We ran r2SCAN+rVV10 on a surface Mo atom (bonded to O and 10 Mo, and to Cl of the adsorbate; 1.1 Å below the adsorbate-free surface's top heavy atom; one of 4 alike) beside reacted TaCl5 (split into Cl4Ta (on Mo and O) and Cl (on Mo)) on Mo(110)-(2×1) with 0.5 ML of O in threefold hollow sites (θ = 0.89 nm⁻²) (remark: other products may be lower) and found that its Mo-O bond distance is 2.06 Å, its smallest bonded Mo–Mo distance is 2.60 Å, its Mo-Mo bond length (max) is 3.23 Å and its Mo(surface)-Cl(adsorbate) bond distance is 2.59 Å.